Simulation summary

1. Si3N4, recoiling N atom, β phase of Si3N4, site on a 3-fold axis coordinated by 3 Si, 182 atoms, T = 0 K, one 32.6 eV recoil event directed about 3° from [11-20] and at 22° to a bond vector from the site, aimed 0.2 Å wide of the N atom 4.8 Å ahead: r2SCAN molecular dynamics E_kin of the PKA at 25.7 fs 2.63 eV, E_kin of the PKA at 39.37 fs 0.26 eV, E_kin of the PKA at 58.36 fs 1.89 eV, E_kin of the PKA at 87.66 fs 0.80 eV, E_kin of the PKA at 129.71 fs 0.18 eV, E_kin of the PKA at 195.67 fs 0.10 eV
2. SiGe [F-43m], recoiling Si atom, bonded to 4 Ge, 144-atom cell at 0 K, kicked along [0.27 -0.77 1], 48° from pointing at a bonded neighbour, on a line that passes 1.0 Å from the Si atom 3.8 Å ahead, one trajectory after a recoil of 11.9 eV: r2SCAN molecular dynamics E_kin of the PKA at 3.75 fs 11.26 eV, E_kin of the PKA at 5.03 fs 10.81 eV, E_kin of the PKA at 7.67 fs 9.69 eV, E_kin of the PKA at 11.95 fs 8.02 eV, E_kin of the PKA at 16.59 fs 7.25 eV, E_kin of the PKA at 24.68 fs 6.56 eV
3. Si [Fd-3m], recoiling Si atom, 144-atom simulation box at 0 K, one trajectory at recoil energy 17.2 eV, 4 bonded Si neighbours, knock-on along [1 -0.62 0.12] at 43° to the direction towards one of them, Si atom 3.7 Å forward along the recoil axis and 1.0 Å off it: r2SCAN molecular dynamics E_kin of the PKA at 4.17 fs 15.92 eV, E_kin of the PKA at 5.25 fs 15.25 eV, E_kin of the PKA at 7.48 fs 13.66 eV, E_kin of the PKA at 11.07 fs 11.46 eV, E_kin of the PKA at 16.28 fs 10.21 eV, E_kin of the PKA at 24.68 fs 7.86 eV